r²SCANh gives Mg2SnSi(SO4)6 (R3, No. 146) an enthalpy of formation of -1.81 eV/atom.

r²SCAN+rVV10 predicts that La5Sb4Br (Immm, No. 71) has an enthalpy of formation of -1.56 eV/atom.

r²SCAN+rVV10 gives YbAuSn (P-6m2, No. 187) an enthalpy of formation of -0.84 eV/atom.

r²SCAN+rVV10 predicts that Zn2NBr (Pnma, No. 62) has an enthalpy of formation of -0.52 eV/atom.

HSEsol gives Cs8Sm8TiGe7Se32 (P1, No. 1) an enthalpy of formation of -1.38 eV/atom.

HSEsol predicts that Ba16ZrTi7Se32 (Cm, No. 8) has an enthalpy of formation of -1.91 eV/atom.

r²SCAN+U predicts that double perovskite Nd2NiMnO6 has an enthalpy of formation of -2.80 eV/atom.

DFT-r2SCAN gives Li24FeNb7O32 (R3m, No. 160) an enthalpy of formation of -2.53 eV/atom.

DFT-r2SCAN predicts that Mn24Fe5 (Fmm2) has an enthalpy of formation of 0.12 eV/atom.

DFT-r2SCAN predicts that NbNi31 (I4/mmm, No. 139) has an enthalpy of formation of -0.01 eV/atom.

DFT-r2SCAN predicts that CsGaS2-mC16 has an enthalpy of formation of -1.25 eV/atom.

DFT-r2SCAN gives Si2BSb (I-42d, No. 122) an enthalpy of formation of 0.13 eV/atom.

r²SCAN+rVV10 predicts that Nb2BC (Cmcm) has an enthalpy of formation of -0.75 eV/atom.

r²SCAN+U gives Pb2MgTeO6 (C2/m, No. 12) an enthalpy of formation of -1.71 eV/atom.

DFT-r2SCAN gives Y16RuW7O48 (P1, No. 1) an enthalpy of formation of -3.21 eV/atom.

r²SCAN+rVV10 predicts that Hg4Se3S (P3221, No. 154) has an enthalpy of formation of -0.24 eV/atom.